formula  symmetry  case  functional  remark  result
L12 Pt₃In  Pm3̄m  Cd(Pt) center, substitution level 1/24  LDA  -  electronic density of states near the Fermi level (within about 0.4 eV) 0.646 states/eV per atom
W₃Si₅C₈  Pm  Sn(C) center (site 6 of 8), substitution level 1/16  TM  doubtful: the cells may differ in a second way, such as a distortion that only some of them made, so their differences needn't come from the stated change  electronic density of states near the Fermi level (within about 0.4 eV) 0.312 states/eV per atom
ordered Mg₀.₅Zn₀.₅InSn  Ibam  -  vdW-DF3-opt1  -  electronic density of states near the Fermi level (within about 0.4 eV) 0.398 states/eV per atom
CaLa₃Fe₄O₁₂  Pm  Va(O)⁰ center (site 2 of 8), 40-atom simulation cell  r²SCAN  -  electronic density of states near the Fermi level (within about 0.4 eV) 0.238 states/eV per atom; spin polarization around the Fermi energy -20.56 %; M_tot per cell 37.41 μ_B; largest atomic spin magnetic moment 3.952 μ_B
PtSbSe  P2₁3  Bi(Sb) center, substitution level 1/16  r2SCAN+SOC  -  electronic density of states near the Fermi level (within about 0.4 eV) 0.407 states/eV per atom
L10 CoPt  P4/mmm  Mn(Pt) center, 12.5% Mn substitution  r²SCAN  -  electronic density of states near the Fermi level (within about 0.4 eV) 0.834 states/eV per atom; spin polarization around the Fermi energy -62.23 %; M_tot per cell 22.48 μ_B; largest atomic spin magnetic moment 3.672 μ_B
Ba₂Pd₃Ga₄Sn  C222  -  HSE06  -  electronic density of states near the Fermi level (within about 0.4 eV) 0.452 states/eV per atom
Pt2CuZn  P4/mmm  Cd substituting for Zn, 1 in 8  r2SCAN+SOC  doubtful: the average over energy may be far from the value at the Fermi level itself, and can even change the other way  electronic density of states near the Fermi level (within about 0.4 eV) 0.503 states/eV per atom
Ti₂VCN₂  I4/mmm  Ni(V) center, substitution level 1/5  PBEsol  -  electronic density of states near the Fermi level (within about 0.4 eV) 0.415 states/eV per atom
Ir₂Pd₃  R3̄m  Pt(Pd) center (next to 3 Ir and 9 Pd), substitution level 1/21  PBEsol  -  electronic density of states near the Fermi level (within about 0.4 eV) 1.244 states/eV per atom
Pt₈In₂P  Cmmm  Sn(In) center, substitution level 1/6  vdW-DF2  -  electronic density of states near the Fermi level (within about 0.4 eV) 0.419 states/eV per atom
ZrPdAg  P4/nmm  Mo substituting for Zr, 1 in 8  r²SCAN  -  electronic density of states near the Fermi level (within about 0.4 eV) 0.465 states/eV per atom